{"compound": "4H-silicon carbide", "system": "carbon self-interstitial paired with an interstitial oxygen atom, 4H polytype, charge +1, spin 1/2, about Cs symmetry, nucleus: C with 1 C at 1.44 Å and 3 Si at 1.85 to 1.92 Å, 1.44 Å from the atom with the most spin", "method": "r2SCAN on HSE06 geometries", "remark": "in a test radical the isotropic part was over 25% off the all-electron value", "¹³C Fermi contact term a [MHz]": -7.45, "¹³C anisotropic hyperfine parameter b (A∥ = a + 2b) [MHz]": 6.83}